Computed values

TlIn₂P₃ (P3m1, trigonal), +1.5% uniaxial strain along [1-100] | PBE+D3(BJ) | volume 26.6 Å³/atom
Au₂GeS₃ (Fdd2, orthorhombic) | PBEsol | density 7.261 g/cm³ | mean distance to the nearest neighbour 2.306 Å | lattice constant a 7.758 Å | lattice constant b 24.29 Å | lattice constant c 10.93 Å | shortest distance from Au to another atom 2.303 Å